First-principles data

Q: What does r²SCAN on HSE06 geometries give for Mg on Hf's site next to Nb on Hf's site in monoclinic HfO2 (P21/c) (charge 0, spin 1/2, about C1 symmetry, nucleus: Nb with 7 O at 1.84 to 2.31 Å, part of the defect, 4.24 Å from the atom with the most spin) (remark: this charge is never the stable one)?
A: The Voronoi spin population of the atom is -0.001 electrons.